First-principles data

amorphous In-Ga-Zn-O (In:Ga:Zn = 4:1:1), O atom (bonded to 2 In and 1 Ga; 3.05 Å from the defect) at an O vacancy (charge +2; the missing O was bonded to 2 In and 1 Ga; nearest metals In at 2.1 Å, In at 2.2 Å, Ga at 2.2 Å, In at 3.2 Å and In at 3.9 Å) by HSE06 on r2SCAN geometries (remark: such values missed their lab check; a learned potential made the glass) → quadrupole coupling C_Q of ¹⁷O -5.03 MHz
loss of a C atom from CCHCHCCHO* to the Ir(111) surface, leaving CHCHCCHO* + C* by RPBE//rev-vdW-DF2 → activation barrier from the adsorbed reactant 1.14 eV
amorphous SiO2 with 4.1 OH per nm², band of the wag of CH2 bonded to C and N (2 modes per cell) at the reacting site after the step O-H* + O-Hf(NEtMe)3* → (O)2Hf(NEtMe)2* + HNEtMe (earlier: Hf(NEtMe)4 binds at O-H and loses NEtMe as HNEtMe), 1.5 nm² cell by rev-vdW-DF2 (remark: such values missed their lab check in r2SCAN+rVV10; one small patch, and a learned potential made the glass; the product may have lower forms) → harmonic wavenumber (intensity-weighted mean) 1328 cm-1
unsupported (1̄11) nanosheet comprising 5 cationic layers of m-HfO₂ (P21/c), in-plane lattice constants optimized, areas taken before relaxation, unpassivated by r2SCAN+rVV10 (remark: not checked against measurements) → mean cation Bader charge in cation layer 1 (counted from the surface, mean of both faces) 2.62 e, mean cation Bader charge in cation layer 2 (counted from the surface, mean of both faces) 2.65 e, mean cation Bader charge in cation layer 3 (counted from the surface, mean of both faces) 2.65 e
elementary step CH₃I* → CH₃* + I* on the N-terminated (101̄1) surface of ε-phase TaN by rev-vdW-DF2 (remark: this method missed its lab check) → activation barrier from the adsorbed reactant 0.47 eV, energy of the transition state relative to the gas-phase reactant -1.03 eV
InGaZnO₄ (P2/m, no. 10), indium vacancy paired with a hydrogen interstitial defect, Ga and Zn ordered in rows, charge -1, spin 1/2, on the In site with 6 O at a mean 2.19 Å, about Cs symmetry, nucleus: Ga with 5 O at 1.87 to 2.20 Å, 4.63 Å from the atom with the most spin, mean of 2 alike by DD-PBE0 on HSE06 geometries (remark: the isotropic part lacks core polarization) → isotropic ⁶⁹Ga hyperfine coupling a -2.84 MHz, axial ⁶⁹Ga hyperfine coupling b (A∥ = a + 2b) 0.28 MHz
single substitutional W impurity in the surface plane of Ta(110) by rev-vdW-DF2 (remark: this method missed its lab check on pure metals) → substitution energy (W taken from solid W, Ta returned to solid Ta) 0.18 eV, segregation energy (from the like site 4.6 Å deep, negative if this site is favored) 0.40 eV
H-terminated Si(100)-(2×1) (one H per dimer atom), band of the bend of SiH bonded to three Si (2 modes per cell) at the reacting site after the step Si-H* + HfBr4 → Si-HfBr3* + HBr, A_cell = 1.2 nm² by rev-vdW-DF2 (remark: the product may have lower forms) → harmonic wavenumber (intensity-weighted mean) 589 cm-1
the gas-phase ligand exchange Ru(Me-amd)2(CO)2 + BH3 → RuH(Me-amd)(CO)2 + BH2N(C(CH3)(NCH3))(CH3), Me-amd: N,N'-dimethylacetamidinate by PBE0-D3(BJ)//ωB97X-D3(BJ) (ωB97X-V for some structures) (remark: not checked against measurements) → reaction enthalpy at 298 K -94.1 kJ/mol
heavily doped InGaZnO₄ (R3m) in which 3.1×10²¹ hydrogen atoms per cm³ replace 6.25% of the oxygen atoms, crystal with Ga and Zn in separate layers, periodic array of neutral dopants, site beside 1 Ga and 3 Zn, at the undoped r2SCAN lattice, no spin-orbit coupling by LAK on r2SCAN geometries (remark: the same calculation in HSE06 missed its lab check) → calculated change in the band gap on doping (between the host-like band edges) 0.651 eV
Rh(Me-amd)(CO)₂-based thermal ALD of rhodium on rhodium (111) with NH₃ as the second reactant, doses: 10 Pa for 2 s then 100 Pa for 10 s, with 5 s purges, Me-amd: N,N'-dimethylacetamidinate by a mean-field microkinetic model on RPBE//rev-vdW-DF2 (worse than guessing on published processes) (remark: this model missed its lab check; the model has no sink for the precursor's carbon, so any that stays limits growth; unlimited, CVD-like growth from an endless supply of gas) → net Rh growth per cycle (100 °C) 0.93 atoms/nm²
bare (0001)-oriented ruthenium surface, C atom (in C6H5S; bonded to H and 2 C, and to Ru of the surface; C-C 1.44 Å, C-surface Ru 2.18 Å; one of 2 alike) of reacted PhSH (split into C6H5S (on Ru) and H (on Ru)), at a coverage of 0.99/nm² by PBEsol ΔSCF on r2SCAN+rVV10 geometries (remark: not checked against measurements; other products may be lower) → core-level C 1s binding-energy shift (relative to C bonded to H and 2 C in gaseous PhSH, 1.39 and 1.39 Å from its heavy neighbours, after adding the adsorbate-free surface's work function) -0.97 eV
gaseous GaCl2(OPh), name: dichloro(phenoxo)gallium by binary-encounter-Bethe (BEB) theory on Hartree-Fock orbitals with an ωB97M-V threshold (remark: not checked against measurements) → electron-impact ionization rate coefficient (Maxwellian electrons, kT = 2 eV) 5.8e-16 m³/s, electron-impact ionization rate coefficient (Maxwellian electrons, kT = 3 eV) 4.3e-15 m³/s, electron-impact ionization rate coefficient (Maxwellian electrons, kT = 5 eV) 2.7e-14 m³/s, electron-impact ionization rate coefficient (Maxwellian electrons, kT = 10 eV) 1.4e-13 m³/s
the reaction Al(C2H5)3* → Al(C2H5)2* + C2H5* on Al/Sc-terminated Al3Sc(111) precovered with 16.4 Al per nm², 1.16 nm² cell by optB88-vdW//rev-vdW-DF2 (remark: the same calculation in rev-vdW-DF2 missed its lab check on clean surfaces' barriers) → energy of the transition state relative to the gas-phase reactant -1.23 eV, energy of the transition state less that on the clean surface, both relative to the gas 0.04 eV
ZrO₂ (polar orthorhombic Pca2₁) doped with Al on 6.25% of the cation sublattice and charge-balanced by vacancies on 1.56% of O sites, epitaxially strained to the (001) plane of the polar phase at -1% biaxial strain, in its own lowest-energy orientation, single Zr₃₀Al₂O₆₃ SQS by r2SCAN+rVV10 (remark: not checked against measurements) → energy relative to the polar Pca21 film 0.0 meV per formula unit
hydrogenated amorphous carbon (a-C:H, 36 at.% H, C₉₆H₅₄ cell), reaction C=C + H2O → C(OH)-CH of one molecule with one C=C bond, at one 1.33 Å bond picked as typical, with the attacked C bonded to 3 C, and the double bond's other C to 3 C at angles of 108° and 125° to the bond by PBE0-D3(BJ) on r2SCAN+rVV10 geometries (remark: the same calculation in r2SCAN+rVV10 missed its lab check on reaction energies; the glass is a bond-switching model) → reaction energy (from the free gas and the empty glass, negative if favourable) 0.57 eV